At the r2SCAN level, monoclinic cesium dititanate(001) surface in #12 shows an E_surf of 0.24 J m-2.
According to r2SCAN, orthorhombic Ge3Hf2Zr(110) surface in #62 has an E_surf of 1.49 J m-2.